DFT results

Q: What does GGA-PBE give for rutile GeO2 [P42/mnm] (biaxial ε∥ = +2.25%, (001) plane)?
A: The out-of-plane strain ε⊥ for the (001) orientation is -1.239 %.

Q: What does GGA-PBEsol give for Hg4S3Te [I-42m] (+2.4% biaxial strain in the (001) plane)?
A: The out-of-plane strain ε⊥ for the (001) orientation is -3.674 %.

Q: What does rev-vdW-DF2 give for PbSn5O6 [P4mm] (-1.5% biaxial strain in the (001) plane)?
A: The out-of-plane strain ε⊥ for the (001) orientation is 1.577 %.

Task: estimate the r²SCAN result for GeSc2Se2Te2 [I-4m2] (biaxial ε∥ = -1.2%, (001) plane).
Answer: out-of-plane strain ε⊥ for the (001) orientation 0.365 %

Q: What does r²SCAN give for La3Ni2B2N3 [I4/mmm] (biaxial ε∥ = +1.2%, (001) plane)?
A: The out-of-plane strain ε⊥ for the (001) orientation is -0.991 %.

Q: What does GGA-PBEsol give for Cr2Tl [I4/mmm] (biaxial ε∥ = +1.5%, (001) plane)?
A: The out-of-plane strain ε⊥ for the (001) orientation is -2.120 %.

Q: What does GGA-PBE give for Cu2NF [P-4m2] (biaxial ε∥ = -1.5%, (001) plane)?
A: The out-of-plane strain ε⊥ for the (001) orientation is 1.094 %.

Task: estimate the GGA-PBE result for Hf2SnSiO8 [I-4m2] (biaxial ε∥ = -3%, (001) plane).
Answer: out-of-plane strain ε⊥ for the (001) orientation 2.147 %

Q: What does r²SCAN give for SnGeTe2 [P4/mmm] (biaxial ε∥ = +2%, (001) plane)?
A: The out-of-plane strain ε⊥ for the (001) orientation is -0.044 %.

Q: What does GGA-PBE give for Mg4STe3 [P-4m2] (biaxial ε∥ = -0.75%, (001) plane)?
A: The out-of-plane strain ε⊥ for the (001) orientation is 1.095 %.

Q: What does GGA-PBEsol give for rutile CoF2 (biaxial ε∥ = +0.8%, (001) plane)?
A: The out-of-plane strain ε⊥ for the (001) orientation is -0.744 %.

Q: What does r²SCAN give for CaPd2Ge2 [I4/mmm] (biaxial ε∥ = +1.5%, (001) plane)?
A: The out-of-plane strain ε⊥ for the (001) orientation is -1.804 %.

Q: What does r²SCAN give for Ge6Sn2Se7Te [Pm] (biaxial ε∥ = +3%, (001) plane)?
A: The out-of-plane strain ε⊥ for the (001) orientation is -7.857 %.

Q: What does r²SCAN give for LaIrGe3 [I4mm] (biaxial ε∥ = +2%, (001) plane)?
A: The out-of-plane strain ε⊥ for the (001) orientation is -1.679 %.

Q: What does r²SCAN give for CuO [P42/mmc] (+0.8% biaxial strain in the (001) plane)?
A: The out-of-plane strain ε⊥ for the (001) orientation is -0.566 %.

Q: What does GGA-PBEsol give for ErNbO4 [I-4m2] (biaxial ε∥ = +1.5%, (001) plane)?
A: The out-of-plane strain ε⊥ for the (001) orientation is -1.812 %.